Simulation summary

Q: What does PBEsol give for Al1 B1 Ga2 P4 (Pm)?
A: The volume is 18 Å³ per atom.

Task: estimate the PET-OMat-S (machine-learned potential) result for Cl12 Cs4 Ge1 Sn1 (R-3m) (remark: without LO-TO splitting).
Answer: top optical phonon 302 cm⁻¹

Task: estimate the LDA result for Re1 S2 Te2 V1 (P-6m2).
Answer: density of states within about 0.2 eV of the Fermi level 0.536 states/eV per atom

Task: estimate the PBE result for N1 O1 Zr2 (R-3m) (remark: doubtful: it includes the strain energy of another functional's geometry).
Answer: energy of formation -2.1 eV per atom